(0001)-oriented AlN with three-quarters of a monolayer of fluorine atoms, referenced to the topmost aluminum layer, surface Al atom (bonded to 3 N and F; 1.8 Å below the adsorbate-free surface's top heavy atom; one of 2 alike) beside reacted HBr (split into Br (on Al) and H (on F)), areal coverage of 1.00 per square nanometer / r2SCAN+rVV10 (remark: the slab has an unscreened polarization field; other products may be lower) / Al-N bond length (min) 1.87 Å / d_max(Al–N) 1.94 Å / Al–F bond length 1.94 Å